First-principles data

## H/Si(100)-(2×1) at one H per dimer atom, reaction Si-H* + SiH3Cl → Si-Cl* + SiH4, 1.18 nm² cell
optB88-vdW//r2SCAN+rVV10 results
remark: r2SCAN+rVV10 missed its lab check on barriers
activation barrier (from the adsorbed state): 1.64 eV
transition-state energy (relative to the separated reactants): 1.30 eV

## methylated amorphous SiO2 as a model for SiOCH, with 2.8 Si–CH3 nm⁻² and 1.4 OH nm⁻², reaction O-H* + butanal → O-(butanal·H)*, 1.45 nm² cell
HSE06-D3(BJ)//r2SCAN+rVV10 results
remark: r2SCAN+rVV10 missed its lab check on barriers; one patch of a glass that a learned potential made; the slab may have a lower form
activation barrier (from the adsorbed state): 1.81 eV
transition-state energy (relative to the separated reactants): 0.91 eV